[PBEsol] NiLi2Mn2O6 in R3: formation energy from the elements = -1.72 eV/atom
[MACE-MPA-0 (machine-learned potential)] rhombohedral Hg3 S1 Se4 Zn2 in R3m: formation energy from the elements = -0.37 eV/atom
[PET-OMat-S (machine-learned potential)] triclinic B3 K1 S5 in P1: formation energy from the elements = -0.64 eV/atom
[r2SCAN] hexagonal Sb3 Se4 in P6₃/m: formation energy from the elements = -0.07 eV/atom
[r2SCAN] orthorhombic Cr1 Ni3 in Pmmm (remark: doubtful): formation energy from the elements = 0.10 eV/atom
[LDA] cubic Cs2 F6 Ge1 in Fm3̄m: formation energy from the elements = -2.99 eV/atom
[r2SCAN+rVV10] monoclinic Fe1 P1 Se4 in C2/m: formation energy from the elements = -0.18 eV/atom
[LDA] monoclinic Ca1 Mg1 O8 Y2 in Cm (remark: doubtful: it includes the strain energy of another functional's geometry): formation energy from the elements = -2.82 eV/atom
[AM05] trigonal Cd1 Hg3 Se8 Zn4 in P3m1 (remark: doubtful: it includes the strain energy of another functional's geometry): formation energy from the elements = -0.46 eV/atom
[TPSS] Sr2YInTe4 in P2/m (remark: doubtful: it includes the strain energy of another functional's geometry): formation energy from the elements = -1.37 eV/atom
[r2SCAN] orthorhombic F4 Nb3 O8 Sb1 in Pmm2: formation energy from the elements = -2.79 eV/atom
[PBEsol] tetragonal Ag2 Cu1 O2 Se2 Sr2 in I4/mmm: formation energy from the elements = -1.31 eV/atom
[r2SCAN] KCuH3 in P63/mmc: formation energy from the elements = -0.06 eV/atom
[HSE06] tetragonal Ag1 Cd1 S4 Sb1 in I4̄: formation energy from the elements = -0.29 eV/atom
[HSE06] AgAlOSe in P4/nmm (remark: doubtful: it includes the strain energy of another functional's geometry): formation energy from the elements = -1.04 eV/atom
[LDA] tetragonal Hf1 Mg1 O3 in P4mm (remark: doubtful: it includes the strain energy of another functional's geometry): formation energy from the elements = -3.14 eV/atom
[MACE-MPA-0 (machine-learned potential)] orthorhombic Ge2 Hf1 O8 Si1 in Pmmn: formation energy from the elements = -2.43 eV/atom
[HSE06] tetragonal Cd3 Hg1 S3 Se1 in P4/mmm (remark: doubtful: it includes the strain energy of another functional's geometry): formation energy from the elements = -0.44 eV/atom
[vdW-DF3-opt1] tetragonal Ge3 V1 Zr4 in I4/mcm: formation energy from the elements = -0.76 eV/atom
[HSE06] rhombohedral Mo3 Ti2 in R3̄m: formation energy from the elements = -0.11 eV/atom
[r2SCAN] tetragonal Lu5 Ni2 Ru4 Y1 in I4/mmm: formation energy from the elements = -0.48 eV/atom
[PBEsol] orthorhombic As1 Sc1 Zr2 in Cmcm: formation energy from the elements = -0.76 eV/atom
[r2SCAN] Zn2CdMg4STe6 in Cm: formation energy from the elements = -0.88 eV/atom
[PBEsol] orthorhombic F1 Nb2 O7 Sb1 in Cmmm: formation energy from the elements = -2.41 eV/atom